{"compound": "Hg2Nb2O7", "space_group": "Fd-3m", "method": "r2SCAN, of the electrons alone, at long wavelengths", "refractive index": 2.628, "Δn": 0.000}